Ti2S3 (titanium(III) sulfide) (R-3), (0001) facet, top layer Ti, then 3 S / r2SCAN / workfunction: 2.48 eV
BaZrO3 (barium zirconate) (R-3c), zirconium self-interstitial (Zr_i) / DD-RSH-CAM / transition level ε(3+/4+) measured from the VBM: 4.23 eV / transition level ε(3+/4+) measured down from the CBM: 1.60 eV / transition level ε(+/3+) measured from the VBM: 4.71 eV / transition level ε(+/3+) measured down from the CBM: 1.12 eV / transition level ε(0/+) measured from the VBM: 4.98 eV / donor ionization energy (0/+): 0.85 eV
wolframite-type magnesium tungstate (P2/c), tungsten monovacancy (V_W) / r2SCAN with HSE06 band edges (remark: further charges may be stable) / 0–0 transition energy for hole capture starting from charge state -2: 2.78 eV / lattice reorganization energy λ (h⁺ capture, initial q = -2): 1.22 eV / PL peak position for radiative hole capture by the -2 charge state: 1.56 eV / photoluminescence linewidth at 300 K for recombination of a valence-band hole with the defect in charge state -2: 0.63 eV
TlSe-type thallium monosulfide, (110) facet, top layer a half-occupied layer of Tl, then S, from the bulk band edges / HSE06 / E_vac − E_VBM: 4.66 eV
ReI3 (rhenium triiodide) (P21/m), iodine monovacancy (V_I), site 4f at 0.15 0.59 0.98 / r2SCAN+rVV10 with HSE06 band edges / photoluminescence linewidth at 300 K for recombination of a valence-band hole with the defect in charge state 0: 0.25 eV
sillenite bismuth silicon oxide, nickel incorporated on the bismuth sublattice (Ni_Bi) / r2SCAN with HSE06 band edges / zero-phonon line energy E_ZPL for capture of an electron by the defect with charge 0: 2.42 eV / reorganization energy for electron capture by the q = 0 defect: 1.11 eV / ⟨ħω⟩ (e⁻ capture, initial q = 0): 57 meV / classical CC-diagram barrier to nonradiative electron trapping by a defect of charge 0: 0.39 eV / PL peak position for radiative electron capture by the 0 charge state: 1.31 eV / emission linewidth at 300 K for electron capture by the 0 charge state: 0.66 eV
CuAuSeS3 (P21/m), (10-1) surface, ending in Se over 2 S / r2SCAN / surface energy σ: 0.19 J m-2
Ag4Rb2S3 (C2/m), strontium incorporated on the silver sublattice (Sr_Ag), site 4i at 0.48 0 0.87, in the growth that favours it most / r2SCAN with HSE06 band edges / formation energy in the +1 charge state with the Fermi level at the valence band maximum: 0.96 eV / formation energy in the 0 charge state with the Fermi level at the valence band maximum: 1.88 eV / formation energy in the -1 charge state with the Fermi level at the valence band maximum: 3.08 eV
O5TaV (P21/c), vanadium-on-tantalum antisite, site 4e at 0.06 0.25 0.36, in the growth that favours it most / r2SCAN with HSE06 band edges / energy of defect formation with the Fermi level at the gap centre: 0.58 eV
Na4CoO4 (P-1), (110) surface, ending in Na over O / r2SCAN+U / on-site magnetic moment μ of the outermost O atoms: 0.40 μ_B / on-site magnetic moment μ of the outermost Co atoms: 2.97 μ_B
hexagonal lanthana (P-3m1), nitrogen incorporated on the oxygen sublattice next to germanium incorporated on the lanthanum sublattice (N_O–Ge_La) / HSE06 (remark: the host may rearrange around Ge_La–N_O(-2); some electrons of Ge_La–N_O(-4) may be the host's own) / transition level ε(4-/2-) measured from the VBM: 4.58 eV / transition level ε(4-/2-) measured down from the CBM: 0.73 eV
β-magnesium molybdate, oxygen self-interstitial (O_i), in the growth that favours it most / r2SCAN with HSE06 band edges (remark: further charges may be stable) / formation energy in the +2 charge state with the Fermi level at the valence band maximum: 0.68 eV / formation energy in the +1 charge state with the Fermi level at the valence band maximum: 1.04 eV / formation energy in the 0 charge state with the Fermi level at the valence band maximum: 2.71 eV / formation energy in the -1 charge state with the Fermi level at the valence band maximum: 5.78 eV / formation energy in the -2 charge state with the Fermi level at the valence band maximum: 8.78 eV
RbSbBrF3 (P-1), (1-10) surface, ending in F over Sb, from the bulk band edges / r2SCAN / E_vac − E_VBM: 6.33 eV
BeHg2Te3 (Cmc21), (110) facet, top layer Te, then HgBeTe / r2SCAN+rVV10 / vertical relaxation of surface tellurium (negative towards the centre of the slab): 0.11 angstrom
3C-silicon carbide, boron–vacancy pair moving on the silicon sublattice, neutral charge state, unpaired electrons: 1 / r2SCAN (remark: this method missed its lab check) / activation energy for 3D migration: 6.92 eV
GePd3Y4 (Pmm2), (001) facet, top layer Y, then Pd, Pd, Y and Y and, on the other side, top layer Y, then Pd and Ge / r2SCAN / averaged surface energy E_surf: 1.00 J m-2 / mean surface stress (f_xx + f_yy)/2 (tension positive): 1.4 N/m
Co3W (Pmmn), (100) facet, top layer Co3W, then Co3W / r2SCAN / workfunction: 4.84 eV
diamond cubic Si (Fd-3m), Sb on Si's site next to Zn on Si's site / HSE06 (remark: shallow levels aren't counted) / highest thermodynamically stable charge state: 0 e / most negative thermodynamically stable charge state: -1 e
ordered In0.75Al0.25Sb (P-43m), aluminum-on-indium antisite (Al_In), in the growth that favours it most / r2SCAN+rVV10 with HSE06 band edges / formation energy in the 0 charge state with the Fermi level at the valence band maximum: 0.06 eV
4H-zinc sulphide, chlorine incorporated on the sulfur sublattice (Cl_S), site 2b at 1/3 2/3 0.44 / HSE06 / transition level ε(0/+) measured from the VBM: 3.37 eV / donor ionization energy (0/+): 0.04 eV / acceptor ionization energy (-/0): 3.39 eV / transition level ε(-/0) measured down from the CBM: 0.02 eV; vs lab value: ZnS (phase not stated): defect level below the conduction band = 0.1 eV (for Cl, donor, Cl on S site), defect level below the conduction band = 100 meV, or 0.1 eV (for Cl, donor, anion site)
zinc-blende GaP (F-43m), Mg on Ga's site next to interstitial H / HSE06 / metastable transition level ε(2-/-) measured from the VBM: 1.27 eV / metastable transition level ε(2-/-) measured down from the CBM: 0.97 eV
AsBePSi (I212121), (110) facet, top layer BeSiAs2, then BeSiP2 and, on the other side, top layer BeSiP2, then BeSiAs2 / r2SCAN / averaged surface energy E_surf: 1.09 J m-2 / depth of empty surface states below the conduction band minimum: 0.52 eV / mean surface stress (f_xx + f_yy)/2 (tension positive): 0.7 N/m
tetragonal strontium hafnate (I4/mcm), hafnium-on-strontium antisite (Hf_Sr) / HSE06 (remark: The perfect crystal gains by a distortion that a defect or a carrier set off in another calculation, so it is probably unstable at 0 K, and these numbers are for the undistorted form) / transition level ε(+/2+) measured from the VBM: 4.82 eV / transition level ε(+/2+) measured down from the CBM: 0.91 eV / transition level ε(0/+) measured from the VBM: 5.29 eV / donor ionization energy (0/+): 0.43 eV / acceptor ionization energy (-/0): 5.32 eV / transition level ε(-/0) measured down from the CBM: 0.41 eV
SrLaCuSe3 (Cmcm), (010) surface, ending in half a plane of Sr over 2 Se, from the bulk band edges / r2SCAN+rVV10 / E_vac − E_VBM: 3.47 eV